{"formula": "K substituting for Au at the Σ7 (321)[-111] symmetric tilt grain boundary in fcc Au", "case": "one K atom per 0.32 nm² of boundary, pulled along its normal at 0 K with the lateral lattice held, 44-site bicrystal 5.1 Å across at its narrowest with boundaries 12 Å apart", "xc": "RPBE", "remark": "not checked against measurements; a rearranged structure's, as it gave way in part first, so it may depend much on the loading steps; usually a few % past an instability", "maximum normal stress in a first-principles tensile test [GPa]": 4.6}
{"formula": "diamond-cubic Ge", "sg": "Fd-3m", "case": "Cd(Ge), at the measured lattice, charge -1, spin 1/2, about Cs symmetry, nucleus: Cd with 4 Ge at 2.51 to 2.58 Å, part of the defect, 2.58 Å from the atom with the most spin", "xc": "hybrid DFT (HSE06)", "remark": "probably depends on the cell's size; sensitive to the k-mesh", "Voronoi spin population of the atom [electrons]": 0.085, "site-projected net spin of s character (PAW sphere) [electrons]": -0.002, "p-orbital spin population in the atom's PAW sphere [electrons]": 0.048, "integrated d spin density inside the atomic PAW sphere [electrons]": 0.011, "f-projected spin magnetization within the atom's PAW sphere [electrons]": 0.001}
{"formula": "hydroxylated monoclinic HfO2(001), with 7.6 bridging OH per nm²", "case": "C atom (in C11H24N3Zr; bonded to 3 H, N and Zr) of reacted ZrCp(NMe2)3 (turned into C11H24N3Zr (with H from the slab, on Hf and O)), coverage 0.95 per nm²", "xc": "PBEsol ΔSCF on r2SCAN+rVV10 geometries", "remark": "not checked against measurements; other products may be lower", "C 1s CLS w.r.t. C coordinated to 3 H and 1 N in the free CpZr(NMe2)3 molecule [eV]": -0.68}
{"formula": "a-Ga-Zn-O (cation ratio Ga:Zn = 1:2)", "case": "O atom (neighbours Zn at 1.86 Å (which has 4 O), Zn at 1.88 Å (4 O), Zn at 1.91 Å (4 O)), defect-free quenched configuration #5, spectral broadening 1 eV, measured ZnO peak used as the energy calibration standard", "xc": "r2SCAN with a full core hole", "remark": "such values missed their lab check; a learned potential made the glass", "O K-edge XAS peak position (5th of 5 peaks) [eV]": 546.5}
{"formula": "gas-phase dissociation Si(NMe2)2(OH) → Si(NMe2)2 + OH", "xc": "CCSD(T)//ωB97X-D3(BJ)", "remark": "not checked against measurements", "bond dissociation energy D_0 [eV]": 3.43}
{"formula": "NiCp(NO) adsorbed on Ni/Si-terminated NiSi(111) precovered with 2.6 Si per nm²", "case": "in-plane cell area 1.16 nm²", "xc": "optB88-vdW//rev-vdW-DF2", "remark": "the same calculation in rev-vdW-DF2 missed its lab check on clean surfaces; an adsorbed state may be short-lived", "Ead (negative = bound) [eV]": -1.97, "ΔE_ads relative to the clean surface (positive = weaker adsorption) [eV]": 0.88}
{"formula": "a-In-Ga-O (cation ratio In:Ga = 3:1)", "case": "O atom (bonded to 3 In and 1 Ga at 1.90 to 2.35 Å), defect-free, melt-quenched sample 8", "xc": "LAK on r2SCAN geometries", "remark": "such values missed their lab check; a learned potential made the glass", "oxygen-17 quadrupolar coupling C_Q [MHz]": 1.36}
{"formula": "bare p(2x2) Si(100) slab with buckled Si–Si dimers", "case": "gain peak (mostly the antisymmetric C-H stretch of CH3 bonded to Si) in the infrared difference spectrum (after less before, reacting groups only, field normal to the surface, 20 cm-1 line width) of the step SiMe3(NMe2) → SiMe3* + NMe2*, in-plane cell area of 1.2 nm²", "xc": "r2SCAN+rVV10", "remark": "the product may have lower forms", "band position (harmonic approximation) [cm^-1]": 3083}
{"formula": "elementary step CH3CH2OH* + F* ⟶ CH3CH2O* + HF* on F-precovered Ru(0001) at 11.8 F per nm²", "case": "in-plane cell area 1.02 nm²", "xc": "harmonic transition-state theory on r2SCAN+rVV10//rev-vdW-DF2", "remark": "the same calculation in rev-vdW-DF2 missed its lab check on clean surfaces' barriers; an adsorbed state may be short-lived", "log10 of the reverse rate coefficient in s⁻¹ per surface site at 300 °C, for unit coverages of the reacting species": 0.4}
{"formula": "interstitial O defect in the near-interface region of a SiO2/4H-SiC(11-20) stack", "case": "7.4 Å deep in the 4H-SiC at interface 2, +2 charge state bonded to 1 C + 2 Si, -2 charge state bonded to 4 Si", "xc": "TASK", "remark": "one site in one model; shallow levels aren't counted; its depth differs with its charge", "equilibrium charge state for EF = E_VBM of 4H-SiC [e]": 0.00, "stable charge state at the CBM of 4H-SiC [e]": -2}
{"formula": "IrSi", "sg": "Pnma", "case": "Cr hopping between interstitial positions, cell setting with b < a < c", "xc": "DFT (r2SCAN)", "net atomic charge of Cr from Bader analysis, lowest-energy state [e]": 0.73, "μ(Cr) in the lowest-energy state [Bohr magnetons]": 1.83, "ΔV_rel (ground state) [Å3]": 15.8, "shortest Cr-Si distance in the lowest-energy state [angstrom]": 2.28, "shortest Cr-Ir distance in the lowest-energy state [angstrom]": 2.50}
{"formula": "Co solute atom at the Σ3 (111) symmetric tilt grain boundary about [1-10] in fcc Ir", "case": "one solute per 0.77 nm² of boundary area", "xc": "RPBE", "remark": "only its sign in r2SCAN was checked against measurements", "ΔW_sep per solute atom (Rice-Wang), as-cleaved solute site, negative for embrittlement [eV]": 0.18}
{"formula": "amorphous mixed oxide of indium, gallium and zinc in the atomic proportions 1:4:1", "case": "O atom (neighbours Ga at 1.87 Å (which has 4 O), Ga at 1.92 Å (4 O), In at 2.19 Å (5 O); 2.87 Å from the defect) at an O vacancy (charge +1; the missing O was bonded to 3 Ga; nearest metals Ga at 1.8 Å, Ga at 2.1 Å, Ga at 3.0 Å, Zn at 3.1 Å and Ga at 3.5 Å)", "xc": "DFT (r2SCAN)", "remark": "not checked against measurements; a learned potential made the glass; this form is never the stable one in HSE06", "isotropic component of the ¹⁷O hyperfine tensor [MHz]": -61.1, "smallest-magnitude ¹⁷O A-tensor principal component [MHz]": -54.2, "¹⁷O hyperfine coupling Ayy (intermediate-magnitude principal value) [MHz]": -54.5, "largest-magnitude principal value of the ¹⁷O hyperfine tensor [MHz]": -74.5}
{"formula": "wurtzite GaN", "case": "Fe(Ga)–P(N), charge +1, spin 2, about C3v symmetry, nucleus: Ga with 4 N at 1.96 Å, 5.58 Å from the atom with the most spin", "xc": "hybrid DFT (HSE06)", "remark": "may be spin-contaminated; the isotropic part lacks core polarization", "Fermi contact term for ⁶⁹Ga [MHz]": -1.66, "axial hyperfine coupling constant b of ⁶⁹Ga (with A∥ = a + 2b) [MHz]": 0.07}
{"formula": "breaking of the silicon–silicon bond in SiF3-Si(SiH3)(GeH3)2 (a molecular model of SiGe) by the F⁻ ion in water", "case": "1 M etchant, 3 more waters treated explicitly, associative channel", "xc": "ωB97M-V/C-PCM//B3LYP-D4", "remark": "this method missed its lab check; the change with temperature is unreliable", "lg(k/s⁻¹) per bond from Eyring theory at 80 °C and c(etchant) = 1 mol/L": 5.7}
{"formula": "reactant-complex minimum on the gas-phase potential energy surface for the silylation RuF5 + SiH2Cl2 → Ru(SiHCl2)F4 + HF", "case": "quartet state", "xc": "r2SCAN-D4//ωB97X-D3(BJ)", "remark": "not checked against measurements", "enthalpy relative to the separated reactants at 298 K [kJ mol⁻¹]": -88.2}
{"formula": "gaseous Pd(OH)(dmap)", "case": "name: (1-dimethylamino-2-propoxo)(hydroxo)palladium", "xc": "PBE0-D3(BJ)//ωB97X-D3(BJ)", "Eel(S = 1) − Eel(S = 0) [eV]": 0.35}
{"formula": "zincblende Si0.5Ge0.5", "sg": "F-43m", "case": "P(Ge)–Sb(Si), an ordered alloy, charge +1, spin 1/2, about C3v symmetry, nucleus: Ge with 3 Si at 2.38 to 2.39 Å and 1 Sb at 2.61 Å, 4.43 Å from the atom with the most spin, mean of 3 alike", "xc": "hybrid DFT (HSE06)", "remark": "the isotropic part lacks core polarization", "smallest-magnitude principal value of the ⁷³Ge hyperfine tensor [MHz]": -0.52, "intermediate-magnitude principal value of the ⁷³Ge hyperfine tensor [MHz]": -0.81, "⁷³Ge principal hyperfine coupling constant (largest in magnitude) [MHz]": -5.85}
{"formula": "beta-N4Si3", "case": "Al(Si)–C(Si), spin-polarized, total moment 0 μB at charge state -1 and 1 μB at charge state -2", "xc": "hybrid DFT (HSE06)", "remark": "the pair isn't bound at some charges; such energies were too low in their lab check", "optical ionization energy (vertical) for electron detrapping from charge -2 [eV]": 2.49, "vertical transition energy for radiative hole capture, initial charge state -2 [eV]": 3.28}
{"formula": "Zn and Ti co-doped wurtzite AlN (8.33% and 8.33% of cation sites, respectively)", "case": "(0001) thin film, in-plane biaxial strain +2%, one Al40Zn4Ti4N48 quasirandom supercell, homogeneous ferroelectric switching along the path through the planar h-BN-like configuration", "xc": "DFT (r2SCAN)", "remark": "not checked against measurements", "energy barrier for polarization reversal [meV per formula unit]": 229.8, "energy difference between the reversed and initial states at fixed dopant positions [meV per formula unit]": 3.2, "c-axis spontaneous polarization, half the polarization change on switching [μC cm⁻²]": 120.6}
{"formula": "unpassivated θ-TaN(0001), Ta-terminated", "case": "ordered monolayer of the carboxylic acid C7H6O2 (R-COOH → RCOO* + ½ H2, R = phenyl), 4.48 molecules/nm², 2 per cell", "xc": "r2SCAN+rVV10 on rev-vdW-DF2 geometries", "remark": "this kind of calculation missed its lab check; such changes were mostly too negative; a carboxylate has bent over, and binds through its carbon too; a packing with broken molecules is lower, so the layer may not last", "work function shift relative to the uncoated surface [eV]": -1.81}
{"formula": "grain boundary diffusion of Ir along the Σ5 (210)[001] symmetric tilt grain boundary in fcc Rh", "xc": "RPBE", "remark": "the same calculation in r2SCAN missed its lab check; may depend on the cell's width", "change in diffusion activation energy from bulk to boundary (direction of lowest activation energy) [eV]": -1.78, "minimum Qgb plus segregation energy, relative to lattice diffusion [eV]": -1.81}
{"formula": "sphalerite TeZn", "case": "Ar(i)", "xc": "DD-RSH-CAM", "shortest Ar–Zn bond length, q = 0 [angstrom]": 2.75}
{"formula": "Pt2Si", "sg": "I4/mmm", "case": "free-standing 0.77 nm diameter [001] nanowire, 18 atoms per repeat, as Pt12Si6", "xc": "PBEsol on rescaled r2SCAN geometries", "remark": "not checked against measurements; run without spin, though it may be magnetic", "E − E_bulk per atom at 0 K [eV atom⁻¹]": 1.032, "excess energy normalized by the nominal surface area at 0 K [J m-2]": 2.08}
{"formula": "a-In-Zn-O (cation ratio In:Zn = 2:1)", "case": "In atom (bonded to 5 O; 2.89 Å from the defect) at an O vacancy holding one H (charge +1; as H on metal; the missing O was bonded to 3 In and 1 Zn; nearest metals In at 2.3 Å, In at 2.4 Å, In at 2.4 Å, Zn at 2.7 Å and In at 2.9 Å)", "xc": "DFT (r2SCAN)", "remark": "not checked against measurements; a learned potential made the glass; the structure isn't a minimum in HSE06; includes a lasting rearrangement of the glass; without the cell's charged background, about 0.2 eV higher per unit of positive charge; with the core hole its sign may differ", "initial-state chemical shift of the In 1s binding energy from its mean in the defect-free film [eV]": 0.09, "In 1s BE shift (initial state only, same atom, defective minus pristine) [eV]": -0.28}
{"formula": "bare (111)-oriented palladium surface", "case": "ordered monolayer of the phosphonic acid C10H6F17O3P (R-PO(OH)2 → RPO3H* + ½ H2, R = 1H,1H,2H,2H-perfluorodecyl), 3.05 molecules/nm², 1 per cell", "xc": "rev-vdW-DF2", "remark": "this kind of calculation missed its lab check; r2SCAN+rVV10's magnetism here may be an artefact; such tilts were far too large", "polar angle of the tail axis measured from the substrate normal [deg]": 46}
{"formula": "a-Ga-Zn-O (cation ratio Ga:Zn = 5:1)", "case": "O atom (bonded to 3 Ga at 1.82 to 1.95 Å) (the lower in coupling of 2 such), defect-free, melt-quenched sample 3", "xc": "LAK on r2SCAN geometries", "remark": "such values missed their lab check; a learned potential made the glass", "oxygen-17 quadrupolar coupling C_Q [MHz]": 5.23}
{"formula": "α-cristobalite SiO2(101) with a surface NH2 density of 4.9 nm⁻²", "case": "etch step (*O)SiF3 + HCl(g) → *OH + SiClF3(g) (HCl breaking the last Si-O back bond; once the site has reacted with 2 HF), simulation cell of 1.63 nm²", "xc": "r2SCAN+rVV10", "remark": "the surface is metastable, as it has a lower form", "equilibrium length of the product's new O-H bond [angstrom]": 0.97}
{"formula": "Co", "sg": "P6_3/mmc", "case": "free-standing (0001) slab, 0.79 nm thick,, slab of 4 atomic layers, ordered N adlayer (9.6 atoms/nm²) on the top surface, 300 K, transport along [1-100]", "xc": "DFT (PBEsol)", "remark": "not checked against measurements; a lower magnetic state may have been missed", "ballistic conductance per unit width at E − EF = -0.2 eV [G₀/nm]": 11.1, "ballistic conductance per unit width at E − EF = -0.1 eV [G₀/nm]": 11.2, "ballistic conductance per unit width at E − EF = +0.1 eV [G₀/nm]": 10.9, "ballistic conductance per unit width at E − EF = +0.2 eV [G₀/nm]": 11.3}
{"formula": "a-Ga-Zn-O (cation ratio Ga:Zn = 2:1)", "case": "O atom (bonded to 2 Ga and 1 Zn; 3.26 Å from the defect) at an O vacancy holding one H (charge -1; as H on metal; the missing O was bonded to 2 Ga and 1 Zn; nearest metals Ga at 1.8 Å, Ga at 1.9 Å, Ga at 3.1 Å, Ga at 3.1 Å and Zn at 3.3 Å)", "xc": "HSE06 on r2SCAN geometries", "remark": "such values missed their lab check; a learned potential made the glass; metals trap two of the electrons", "oxygen-17 quadrupolar coupling C_Q [MHz]": 5.60}
{"formula": "amorphous mixed oxide of indium, gallium and zinc in the atomic proportions 4:2:3", "case": "O atom (bonded to 3 In and 1 Zn; 3.66 Å from the defect) at an O vacancy holding one H (charge -1; as H on metal; the missing O was bonded to 2 In and 1 Ga; nearest metals In at 1.8 Å, In at 1.8 Å, Ga at 2.1 Å, In at 3.1 Å and Ga at 3.2 Å)", "xc": "HSE06 on r2SCAN geometries", "remark": "such values missed their lab check; a learned potential made the glass; it may ionize in a larger cell; metals trap two of the electrons, and in HSE06 such forms are almost never as stable as charge +1; the sign means little, as η is near 1", "oxygen-17 quadrupolar coupling C_Q [MHz]": -3.25}
{"formula": "amorphous mixed oxide of indium, gallium and zinc in the atomic proportions 2:3:1", "case": "In atom (with a share of the trapped electrons; neighbours O at 2.05, 2.13 and 2.18 Å; nearest metal Ga at 2.58 Å; 2.48 Å from the defect) at an O vacancy holding one H (charge -1; as H on metal; the missing O was bonded to 3 In; nearest metals In at 1.8 Å, In at 2.3 Å, In at 2.5 Å, Zn at 2.9 Å and Ga at 3.0 Å)", "xc": "HSE06 on r2SCAN geometries", "remark": "such values missed their lab check, which had only other elements; a learned potential made the glass; metals trap two of the electrons, and in HSE06 such forms are almost never as stable as charge +1", "C_Q(¹¹⁵In) [MHz]": -377, "ηQ": 0.47}